rev-vdW-DF2 predicts that ordered WS0.25Se1.75 (P3m1, no. 156) (under biaxial strain of +2.4% in the (0001) plane, other dimensions fixed) has a reciprocal of the direction-averaged inverse hole effective mass of 0.949 m₀, an energy difference ΔE with respect to the unstrained lattice of 16.06 meV/atom and a mean in-plane stress (negative in compression) of 5.148 GPa.
DFT-PBE predicts that MgCd2ZnTe4 (Cm, no. 8) (+0.5% [001] uniaxial strain) has a reciprocal of the direction-averaged inverse hole effective mass of 0.211 m₀, an energy difference ΔE with respect to the unstrained lattice of 0.082 meV/atom and an applied uniaxial stress (σ > 0 for tension) of 0.205 GPa.
DFT-PBE predicts that Ca2TiGeN4 (I-4, no. 82) (under biaxial strain of -3% in the (001) plane, other dimensions fixed) has a reciprocal of the direction-averaged inverse hole effective mass of 2.041 m₀, an energy difference ΔE with respect to the unstrained lattice of 26.64 meV/atom and a mean in-plane stress (negative in compression) of -10.73 GPa.
DFT-PBE predicts that a nanosheet of SnBrI (constrained to the PbBrI lattice) (remark: doubtful) has a reciprocal of the direction-averaged inverse hole effective mass of 1.953 m₀.
DFT (LDA) gives KMgSb (P4/nmm, no. 129) (-1.5% equibiaxial strain in (001)) (remark: doubtful) a reciprocal of the direction-averaged inverse hole effective mass of 0.482 m₀.
RPBE gives Pb2HfTiO6 (I4mm) a reciprocal of the direction-averaged inverse hole effective mass of 0.531 m₀.
GLLB-SC predicts that Ta3N5 (Imm2) (+3% biaxial strain in the (001) plane) (remark: doubtful) has a reciprocal of the direction-averaged inverse hole effective mass of 1.252 m₀.
vdW-DF-C09 gives PbCdSSe (R3m, no. 160) (-1.5% equibiaxial strain in (0001)) a reciprocal of the direction-averaged inverse hole effective mass of 0.464 m₀, an energy difference ΔE with respect to the unstrained lattice of 3.499 meV/atom and a mean in-plane stress (negative in compression) of -1.614 GPa.
optB88-vdW predicts that ordered MoS0.5Te1.5 (Imm2, no. 44) (-0.5% equibiaxial strain in (010)) has a reciprocal of the direction-averaged inverse hole effective mass of 1.016 m₀, an energy difference ΔE with respect to the unstrained lattice of 0.655 meV/atom and a mean in-plane stress (negative in compression) of -0.828 GPa.
DFT-PBEsol gives K2PdCl4 (P4/mmm, no. 123) (remark: doubtful) a reciprocal of the direction-averaged inverse hole effective mass of 2.650 m₀.
optB88-vdW predicts that TiSnS2Se2 (P3m1) (on the lattice of HfSnS2Se2) has a reciprocal of the direction-averaged inverse hole effective mass of 0.202 m₀.
rev-vdW-DF2 gives HgZnSe2 (P-3m1) (remark: doubtful: the gap is so narrow that the bands may be inverted) a reciprocal of the direction-averaged inverse hole effective mass of 0.134 m₀.